Computed values

Task: estimate the LDA result for LaYGa2O6 (space group P-3m1) (remark: doubtful: it includes the strain energy of another functional's geometry).
Answer: heat of formation -2.9 eV/atom

Task: estimate the optB88-vdW result for FeNi3B4 (space group Pm) (remark: doubtful: it includes the strain energy of another functional's geometry).
Answer: heat of formation -0.2 eV/atom

Task: estimate the PET-OMat-S (machine-learned potential) result for erbium monosulfide (space group F-43m).
Answer: heat of formation -1.5 eV/atom

Q: What does PBE give for SrSc2B2O7 (space group R32)?
A: The heat of formation is -3.0 eV/atom.

Q: What does rSCAN give for CsKFe4As4 (space group Cmmm) (remark: doubtful: it includes the strain energy of another functional's geometry)?
A: The heat of formation is -0.2 eV/atom.

Task: estimate the PET-OMat-S (machine-learned potential) result for Ni2NCl (space group P-4m2).
Answer: heat of formation 0.0 eV/atom

Q: What does PBEsol give for ordered ZnS0.5Se0.5 (space group P-4m2)?
A: The heat of formation is -0.7 eV/atom.

Task: estimate the PET-MAD-S 1.6 (machine-learned potential) result for Li3Pt (space group Fm-3m).
Answer: heat of formation -0.4 eV/atom

Task: estimate the r2SCAN result for ZrTa2C3 (space group P-3m1).
Answer: heat of formation -0.9 eV/atom

Task: estimate the PET-MAD-S 1.6 (machine-learned potential) result for ordered Sc2Se0.5Te2.5 (space group Cm) (remark: doubtful: it includes the strain energy of another functional's geometry).
Answer: heat of formation -1.3 eV/atom

Q: What does PBE+U give for NaSrNiF6 (space group P-31c)?
A: The heat of formation is -3.0 eV/atom.

Q: What does rev-vdW-DF2 give for SnReS4 (space group P3m1)?
A: The heat of formation is -0.3 eV/atom.

Q: What does PET-OMat-S (machine-learned potential) give for Pt8In2Se (space group P4/mmm)?
A: The heat of formation is -0.2 eV/atom.

Task: estimate the PBE result for ZrSiC2 (space group P3m1) (ordered, space group P3m1, 38% unlike pairs).
Answer: heat of formation 0.0 eV/atom

Q: What does revPBE give for HfZrSnSe6 (space group P3m1) (remark: doubtful: it includes the strain energy of another functional's geometry)?
A: The heat of formation is -0.9 eV/atom.

Task: estimate the PBEsol result for AlBP2 (space group Cm).
Answer: heat of formation -0.1 eV/atom